1. trigonal NTi$_{2}$ (P-3m1), strained +3.6% in shear between [11-20] and [1-100]: WC calculated band-gap energy 0.0 eV
2. cubic RhV (Pm-3m), at the lattice parameters of VCo: DFT (PBEsol) calculated band-gap energy 0.0 eV